Calculations on tetragonal AuTa in P4/mmm (lattice parameters set to TaPt values) with r2SCAN (remark: without LO-TO splitting) yield a maximum zone-center phonon frequency (no LO-TO splitting) of 181 cm^-1.
Calculations on Ti2TaNbGe4As4 in I4mm with PBEsol yield a volume per atom of 16.4 Å³ per atom.